First-principles data

r2SCAN gives tetragonal Ni2FeAl in No. 139 a reflectance (λ = 450 nm) of 59 %, a reflectance (λ = 550 nm) of 54 %, a reflectance (λ = 633 nm) of 46 % and a reflectance (λ = 650 nm) of 43 %. r2SCAN gives tetragonal Zr2SiAs3 in No. 115 a n(Zr 4d) per atom summed over filled states of 3.1, a normalized first moment of the occupied Zr 4d projected density of states about EF of -2.66 eV, a n(Si 3p) per atom summed over filled states of 2.7, a n(As 4s) per atom summed over filled states of 1.6, a normalized first moment of the occupied As 4s projected density of states about EF of -11.01 eV and a n(As 4p) per atom summed over filled states of 3.6. r2SCAN predicts that hexagonal MnNi6Zn in No. 187 has a single-crystal elastic constant C11 of 294 GPa, a single-crystal elastic constant C12 of 150 GPa, a single-crystal elastic constant C13 of 103 GPa, a single-crystal elastic constant C33 of 364 GPa and a single-crystal elastic constant C44 of 65.9 GPa. r2SCAN gives cubic Ce3CBi in No. 221 a n(Ce 5d) per atom summed over filled states of 2.1, a n(Ce 4f) per atom summed over filled states of 1.2, a normalized first moment of the occupied Ce 4f projected density of states about EF of -0.55 eV, a n(C 2p) per atom summed over filled states of 3.0, a normalized first moment of the occupied C 2p projected density of states about EF of -2.26 eV and a n(Bi 6s) per atom summed over filled states of 1.6. r2SCAN gives orthorhombic LaMg6Ag6 in No. 71 a ⟨V_Bader⟩(La) of 26.2 Å³, a ⟨V_Bader⟩(Mg) of 9.8 Å³ and a ⟨V_Bader⟩(Ag) of 30.0 Å³. r2SCAN+rVV10 predicts that tetragonal Cs4NpO5 in No. 87 has a magnitude of ms(Np) with SOC of 0.92 μ_B. r2SCAN gives tetragonal Sr2Pt4Al3Sn in No. 115 a DOS at EF of 0.45 per eV per atom. r2SCAN gives cubic TiMn4Sn in No. 216 a n(Sn 5p) per atom summed over filled states of 3.3 and a normalized first moment of the occupied Sn 5p projected density of states about EF of -3.99 eV. r2SCAN+U gives rhombohedral Cs2Ni3RhF12 in No. 166 a Ni–F nearest-neighbor distance of 1.94 angstrom, a Rh–F nearest-neighbor distance of 1.95 angstrom and a Cs–F nearest-neighbor distance of 3.09 angstrom. r2SCAN+rVV10 gives monoclinic Na2In2GeSe6 in No. 9 a n(In 5s) per atom summed over filled states of 1.0, an occupied In 5s band center relative to the valence band maximum of -5.50 eV, a n(In 5p) per atom summed over filled states of 1.6, a n(Ge 4s) per atom summed over filled states of 1.3, an occupied Ge 4s band center relative to the valence band maximum of -9.07 eV and a n(Ge 4p) per atom summed over filled states of 2.3. r2SCAN gives SrCu2InS4 in I-42m a reflectance (λ = 450 nm) of 25 %, a reflectance (λ = 550 nm) of 23 %, a reflectance (λ = 633 nm) of 23 % and a reflectance (λ = 650 nm) of 23 %. r2SCAN+rVV10 gives tetragonal Cs3Pb2I2Cl5 in No. 139 an E_f of -1.74 eV per atom. r2SCAN+U predicts that SrIn2CrF8 in P-1 has a single-crystal elastic constant C11 of 35.7 GPa, a single-crystal elastic constant C12 of 22.4 GPa, a single-crystal elastic constant C13 of 34.0 GPa, a single-crystal elastic constant C22 of 67.4 GPa, a single-crystal elastic constant C23 of 46.4 GPa and a single-crystal elastic constant C33 of 143 GPa. r2SCAN predicts that tetragonal SmRuAsO in No. 129 has an abs(CQ) for As of 45.7 MHz, a highest As NQR frequency of 22.8 MHz, a main component Vzz of the EFG tensor at O of 0.26 ×10²¹ V/m², an EFG asymmetry parameter η at the O site of 0.00, an abs(CQ) for O of 0.163 MHz and a highest O NQR frequency of 0.049 MHz. r2SCAN gives rhombohedral La2Rh3Pt in No. 166 a product of resistivity and electron mean free path along the least favourable axis of 17.0 ×10⁻¹⁶ Ω m². r2SCAN shifted to the HSE06 gap gives ErBi2O4Br in P4/mmm a refractive index extrapolated to infinite wavelength of 2.27, an ε∞ of 5.16, an index of refraction at 589 nm of 2.36, a Δn(λ → ∞) of 0.084, a birefringence at 589 nm of 0.085 and an E_onset (direct absorption, α = 1/μm) of 3.06 eV. HSE06 gives InNb4Te8 in Imm2 a maximum magnitude of the atomic-sphere moment μ(Nb) of 0.43 μ_B. r2SCAN+rVV10 shifted to the HSE06 gap predicts that Rb2P2S6 in Immm has a refractive index along the a axis at 589 nm of 2.25, a refractive index along the b axis at 589 nm of 2.00 and an index of refraction along c at a wavelength of 589 nm of 2.22. r2SCAN predicts that TiTaSi2As2 in P4mm has a calculated E_gap with SO coupling of 0.00 eV. r2SCAN predicts that Mg3PdAl3Si2 in P-62m has an unscreened Drude plasma frequency ħω_p of 4.46 eV, a minimum Drude plasma frequency over polarization directions of 3.99 eV, a position of the lowest plasmon resonance of 15.86 eV, a fraction of incident sunlight absorbed by an opaque specimen of 42 %, a daylight transmission at 10 nm thickness of 16 % and a hyperbolic window width of 0.00 eV. r2SCAN+U+rVV10 predicts that monoclinic VN2F4 in No. 10 has a magnetic moment at the V site of 0.77 μ_B. r2SCAN+rVV10 gives monoclinic KNH2SeO3 in No. 14 an average Bader charge of K of 0.89 e, an average Bader charge of N of -1.21 e, an average Bader charge of H of 0.47 e, an average Bader charge of Se of 2.80 e and an average Bader charge of O of -1.14 e. r2SCAN predicts that Cs2NaAmF6 in Fm-3m has a V/N of 19.3 Å^3/atom. r2SCAN gives tetragonal Fe6CoRh in No. 123 a product of resistivity and electron mean free path along the least favourable axis of 12.8 ×10⁻¹⁶ Ω m² and a charge-current spin polarization Pj of 53 %.